K2NaAlAs2 (space group Ibam) | DFT (PBE) | a-axis lattice constant 6.808 Å | b 15.11 Å | c-axis length 6.522 Å | density ρ 2.753 g/cm³ | average distance from each atom to its closest neighbor 2.891 Å | minimum atomic pair distance r_min 2.558 Å; vs experimental value: density = 2.85 g/cm³ (orthorhombic, X-ray density)
In4Br3Cl, sheet | DFT (PBEsol) | average distance from each atom to its closest neighbor 2.917 Å | thickness d from the bottommost to the topmost atom 3.554 Å | a-axis lattice constant 6.273 Å | mean Cl–neighbor distance (5 nearest neighbors) 3.115 Å | mean Br–neighbor distance (5 nearest neighbors) 3.138 Å
ordered Rb0.5K0.5Cl (space group R-3m), (11-20)-oriented surface, d_slab = 11.3 Å | PBE+D3(BJ) (remark: doubtful: it includes the strain energy of another functional's geometry) | surface energy per unit area 0.35 J/m^2
ordered CdAl2Se3.5S0.5 (space group R3m) | DFT-LDA | harmonic mean of the directional hole effective masses 0.556 mₑ | CdAl2S4–CdAl2Se4 mixing energy (I41/amd endmembers as reference) 6.034 meV/atom
VW2N3 (space group Amm2), (010)-oriented surface, d_slab = 8.5 Å | PET-OMat-S (machine-learned potential) | surface energy per unit area 2.18 J/m^2
PtNiGeSi (space group P2_1/m), (010)-oriented surface, d_slab = 7.1 Å | DFT (PBEsol) | average distance from each atom to its closest neighbor 2.308 Å | vertical distance between the film's topmost and bottommost nuclei 5.627 Å | minimum atomic pair distance r_min 2.238 Å
W3Te2Se4, 2D sheet | HSE06+D3(BJ)-ATM | VBM depth below vacuum 5.20 eV
gallium phosphide, film with its surfaces parallel to the (110) planes, approx. thickness 8 Å, N instead of the outermost P | HSE06 hybrid DFT | electron affinity (EA) 4.73 eV
Mo3S4Se2 (space group Cm), 2D sheet, 2-layer stack | HSE06@PBE | calculated Eg (direct) 2.097 eV
ordered Na1.75Li0.25O (space group P-43m) | SCAN (remark: doubtful: it includes the strain energy of another functional's geometry) | Li2O–Na2O mixing energy (Fm-3m endmembers as reference) 41.23 meV/atom
TaNbN2 (space group Cm), neutral Ta vacancy (site 1 of 2), 24-atom cell, from the pure elements | r2SCAN meta-GGA | formation energy 3.44 eV
gallium nitride, substitutional C impurity at the N site, 1 in every 18 substituted | PBE+D3(BJ) (remark: doubtful: the moment doesn't fit the electron count, so bands are partly filled on this k-mesh) | total magnetization of the cell 0.777 μB | largest atomic spin magnetic moment 0.146 μB
orthorhombic ZnGeN2 (space group Pna21), (100) surface, 8.2 Å film | DFT (PBEsol) | calculated Eg (direct) 1.238 eV; vs experimental value: bulk ZnGeN2 (Pna21): band gap = 3.2 eV
LuRu2Si2 (space group I4/mmm), neutral Lu vacancy, 25-atom cell | DFT (PBEsol) | average DOS within approximately ±0.4 eV of the Fermi level 0.503 states/eV per atom
Hf2Zr2WC5 (space group R-3m) | r2SCAN meta-GGA | average DOS within approximately ±0.4 eV of the Fermi level 0.206 states/eV per atom
indium monosulfide (space group Pnnm), (010)-oriented surface, d_slab = 16.0 Å | DFT (PBE) | surface energy per unit area 0.76 J/m^2
ScNbP2Br2 (space group Pm), 2D sheet, 3-layer stack | PBE+D3(BJ) | cleavage energy Ecl 0.44 J/m^2
GeTiO3 (space group R-3) | HSE06 hybrid DFT | calculated band gap Eg 2.08 eV
WMo2 (space group P-3m1), (0001) surface, 8.2 Å film | r2SCAN+rVV10 | work function Φ 4.23 eV
Fe6AlAsN2 (space group I-42m) | DFT (PBEsol) | average DOS within approximately ±0.4 eV of the Fermi level 0.856 states/eV per atom | near-EF spin polarization 0.41 % | largest atomic spin magnetic moment 1.575 μB
ordered In0.5Ga0.5N (space group P-4m2) | PET-OMAD-S (machine-learned potential) | average volume per atom 13.3 Å3/atom
ordered In0.5Ga0.5Bi (space group P-4m2), (001)-oriented surface, d_slab = 4.7 Å | DFT (PBEsol) (remark: doubtful: it includes the strain energy of another functional's geometry) | surface energy per unit area 0.29 J/m^2
HfTaNbC3 (space group Imm2) | PET-OMat-S (machine-learned potential) | bulk modulus B0 276 GPa
YNbO4 (space group Imm2), (010) surface, 6.6 Å film | DFT (PBE) | calculated band gap Eg 4.01 eV; vs experimental value: bulk YNbO4 (C2/c): optical gap = 4.1 eV (absorbance spectrum)
Hg5Se2Te3 (space group Imm2) | Stillinger-Weber (force field) | VRH shear modulus G 15.80 GPa | E_Hill 42.50 GPa | Poisson's ratio (Hill) 0.345 | polycrystalline longitudinal elastic wave velocity vl 2.858 km s⁻¹ | transverse sound velocity vt of the polycrystalline aggregate 1.391 km s⁻¹ | elastic Debye temperature θD 147.5 K
cadmium antimonide (space group Pbca), (001)-oriented surface, d_slab = 4.3 Å | revPBE (remark: doubtful: it includes the strain energy of another functional's geometry) | surface energy per unit area 0.18 J/m^2
ordered Si0.25Ge0.75O2 (space group P3) | r2SCAN+rVV10 (remark: doubtful: it includes the strain energy of another functional's geometry) | SiO2–GeO2 mixing energy (P6322 endmembers as reference) 7.207 meV/atom
ordered InGa0.5Al0.5S3 (space group R3), neutral interstitial H, relative to the pure elements, supercell of 30 atoms | PET-MAD-S 1.6 (machine-learned potential) | formation energy 0.39 eV
zirconium carbosulfide MAX phase (space group P6_3/mmc) | r2SCAN meta-GGA | average DOS within approximately ±0.4 eV of the Fermi level 0.234 states/eV per atom
Al2BN3 (space group Cmc2_1), (100)-oriented surface, d_slab = 8.9 Å | DFT-LDA | electron affinity (EA) 2.47 eV
ordered AlSb0.5P0.5 (space group R3m), (11-20)-oriented surface, d_slab = 6.2 Å | DFT (PBE) | work function Φ 4.94 eV
MnPdNiAl (space group P4mm) | WC (remark: doubtful: it includes the strain energy of another functional's geometry) | formation energy -0.42 eV/atom